Calculated properties

Formula; Case; Theory; Remark; Adsorption energy of the reacted state relative to the gas-phase molecule (negative if exothermic) [eV]
SiMe3(OMe) adsorbed on bare monoclinic ZrO2(-111); coverage 0.75 per nm², reacted: split into SiC3H9 (on O) and CH3O (on Zr), 1 Si-O bond opened; rev-vdW-DF2//r2SCAN+rVV10; "not checked against measurements; other products may be lower"; -1.95
Ti(NMe2)4 adsorbed on bare rutile TiO2(110); coverage 0.87 per nm², reacted: split into TiC6H18N3 (on O and Ti) and C2H6N (on Ti), 1 Ti-N bond opened; rev-vdW-DF2//r2SCAN+rVV10; "not checked against measurements; depends on the slab's thickness; other products may be lower"; -2.86